Simulation summary

At the harmonic transition-state theory on rev-vdW-DF2 level, N(CH3)2(ads) → CH3NCH2(ads) + H(ads) on the Mo(321) surface (remark: this method missed its lab check on barriers) shows a base-10 logarithm of the forward reaction rate constant in s⁻¹ at 200 °C of 8.8, a base-10 logarithm of the forward reaction rate constant in s⁻¹ at 300 °C of 9.5, a base-10 logarithm of the forward reaction rate constant in s⁻¹ at 400 °C of 10.0 and a 300 °C reverse rate constant per site at unit coverages, log10(k/s⁻¹) of 5.5.
According to transition-state theory on r²SCAN+rVV10, the reaction Si-N + NH3 → Si-NH2 + H-N of one molecule with one Si-N bond in Si3N4 (amorphous) (bond selected as typical, Si–N distance 1.84 Å, first shell of 4 N for the attacked Si and 3 Si for the leaving N, Si–N–Si angles involving the bond 102°, 118°) (remark: not checked against measurements; a learned potential made the glass; other bonds change too; the highest of 2 saddles; a higher saddle may lie on the way; no tunnelling or back reaction) has a common logarithm of the rate per bond in s⁻¹ at sorption equilibrium with 1 bar of gas at 400 °C of -13.6 and a common logarithm of the rate per bond in s⁻¹ at sorption equilibrium with 1 bar of gas at 900 °C of -6.0.
At the ωB97M-V without VV10//ωB97X-D3(BJ) level, gaseous GaMePh (name: methyl(phenyl)gallium) shows a dipole moment of 0.51 D.
At the transition-state theory on ωB97M-V//r²SCAN+rVV10 level, the reaction O-Zr(C5H5)(NMe2)2* + H → O-Zr(C5H5)(NMe2)* + HNMe2 (ligand's removal by a hydrogen atom; following O-H* + ZrCp(NMe2)3 → O-Zr(C5H5)(NMe2)2* + HNMe2; the grafted Zr is bonded to one O of the surface) on α-cristobalite SiO2(101) with 4.9 single Si-OH groups per nm² (lateral cell area of 1.63 nm²) (remark: not checked against measurements; the surface has already gained unpaired spins) shows a log k (base 10, s⁻¹) referenced to the adsorbed state, T = 100 °C of 11.2, a log k (base 10, s⁻¹) referenced to the adsorbed state, T = 200 °C of 11.6, a log k (base 10, s⁻¹) referenced to the adsorbed state, T = 300 °C of 11.9 and a log k (base 10, s⁻¹) referenced to the adsorbed state, T = 400 °C of 12.1.
At the r²SCAN+rVV10 level, CO2 on Si(100)-(2×1) with each dimer atom capped by a single H (coverage 0.85 per nm², reacted: 1 of its O on 1 Si, its C on 1 Si, inserted into a surface bond, and in the surface 1 Si-Si bond opened) (remark: not checked against measurements; other products may be lower) shows a reactive adsorption energy E_ads vs. gas-phase adsorbate (more negative = stronger binding) of -0.34 eV.
At the B3LYP-D4/C-PCM level, the first transition state in the aqueous cleavage of the Si-N bond of Si(NH2)3-NH2 (a cluster model of silicon nitride) by two HF (3 further explicit waters, etchant at 1 mol/L, its parts already together, associative path; at this point: Si-F forms) shows a length of the Si–N bond to the leaving group of 1.859 Å, a magnitude of the imaginary wavenumber of 151 cm^-1, a Si-F distance (forming bond) of 2.219 Å and an angle between the forming bond and the leaving-group bond of 78 deg.
At the HSE06 on r²SCAN geometries level, an O atom (bonded to 1 In and 2 Ga; 2.84 Å from the defect) at interstitial H (charge -1; as H on metal; nearest metals Ga at 1.8 Å, In at 2.0 Å, Ga at 2.8 Å, Ga at 3.0 Å and Ga at 3.2 Å) in amorphous phase of In-Ga-Zn-O with 2:3:1 cation stoichiometry (remark: such values missed their lab check; a learned potential made the glass; usually not the lowest form at this charge) shows a nuclear quadrupole coupling constant C_Q of ¹⁷O of 4.93 MHz.
At the CCSD(T)//PBE0-D3(BJ) level, the gas-phase reaction Ag(NH2) → Ag + NH2 (remark: not checked against measurements) shows a BDE at 298 K of 183.8 kJ/mol.
According to a collision-limit estimate on r²SCAN-D4//PBE0-D3(BJ), the gas-phase reaction InH2(OEt) → InH2 + OEt (remark: not checked against measurements) has a log10 of the upper-bound first-order rate constant (s⁻¹) in the high-pressure limit at 200 °C of -15.4, a log10 of the upper-bound first-order rate constant (s⁻¹) in the high-pressure limit at 300 °C of -9.5 and a log10 of the upper-bound first-order rate constant (s⁻¹) in the high-pressure limit at 400 °C of -5.4.
According to rev-vdW-DF2, CH4 on Rh(211) (remark: this method missed its lab check on binding energies) has a harmonic Gibbs free energy of adsorption at 10 Pa and 200 °C of 0.65 eV, a harmonic Gibbs free energy of adsorption at 10 Pa and 300 °C of 0.83 eV and a harmonic Gibbs free energy of adsorption at 10 Pa and 400 °C of 1.00 eV.
At the HSE06 (partly with r²SCAN force constants) + T-matrix and Boltzmann transport level, Mg on Si's site in 4H-SiC [P63mc] (4H polytype, quasi-cubic (k) Si site, charge -2, no free-carrier scattering, averaged over directions) (remark: the same calculation in r2SCAN missed its lab check on dopants that give free carriers; the defect's scattering is probably a little low) shows a threshold defect concentration (10% decrease in lattice thermal conductivity κ_lat, 300 K) of 1.5e+19 per cm³ and a threshold defect concentration (50% decrease in lattice thermal conductivity κ_lat, 300 K) of 3.2e+20 per cm³.
According to r²SCAN + Landauer transport, the Σ59 (553)[1-10] symmetric tilt grain boundary in fluorite CoSi2 (remark: this method missed its lab check on pure metals' clean boundaries; a lower structure may exist) has an area-specific resistance of 3.51 fΩ m², a mean electron reflection probability of 74.1 % and an area-normalized Landauer conductance of 0.2112 ×10¹⁵ S/m².
At the GGA-PBEsol level, the band of the free O-H stretch of hydrogen-bonded OH2 bonded to Zr (3 modes per cell) on hydroxylated m-ZrO2(-111) with 2.3 terminal OH, 2.3 bridging OH and 2.3 adsorbed H2O per nm² (A_cell = 1.3 nm²) (remark: not checked against measurements) shows a surface-normal component of the infrared intensity per cell of 1.0 km/mol.
At the HSE06 on r²SCAN geometries level, a primary Ga recoil in gallium nitride [P63mc] (wurtzite, PKA bonded to 4 N, 192-atom supercell at 0 K, launched away from a bonded neighbor about 3° off that bond axis, 67° from the direction to a bonded neighbor, 72° from the c axis, impact parameter 1.3 Å with the Ga atom 4.3 Å ahead, single trajectory at a PKA energy of 24.8 eV) (remark: not checked against measurements) shows a stored energy of the relaxed damage of 11.72 eV.
At the HSE06-D3(BJ) on r²SCAN+rVV10 geometries level, a bilayer of WSSe (S-W-Se from the bottom) on WSe2 in AbA BaB stacking (sites lettered from the bottom, anions in capitals, strained to a common lattice) (remark: not checked against measurements) shows a potential step (top vacuum minus bottom vacuum) of 696.6 mV.
According to r²SCAN+rVV10, the tetragonal (P42/nmc) phase of Hf0.5Zr0.5O2 doped with Yb on 6.25% of cation sites, with 1.56% of the O sites vacant for charge compensation (zero stress, one Hf15Zr15Yb2O63 special quasirandom structure (SQS)) has a volume/cation of 33.30 Å3.